DFT results

MnV2S2Se2 [C2/m], spins up-up-down / HSE06 / maximum site-projected spin moment: 4.016 μ_B
Zr5TaGe4 [P4/m], (001) biaxial strain, ε = +1% / PET-OMAD-S (machine-learned potential) / average volume per atom: 18.6 Å^3/atom
TiMnFe4 [F-43m] / WC / density of states within about 0.2 eV of the Fermi energy: 0.791 states/eV per atom / spin polarisation in the vicinity of the Fermi level: 23.83 % / maximum site-projected spin moment: 3.257 μ_B
LaIr3Ni2 [P6/mmm] / PBEsol / average volume per atom: 15.9 Å^3/atom
Pb2CdSn3S6 [C2/m] / r²SCAN (remark: doubtful) / electron effective mass: 0.18 m_e
CaC2 [P-1] / PBEsol / static dielectric constant: 9.8
CdSr2MnO5 [Immm] / LAK (remark: not the ground state) / maximum site-projected spin moment: 2.809 μ_B
RbY2TlSe4 [P-6m2] / HSE06 / electron effective mass: 0.68 m_e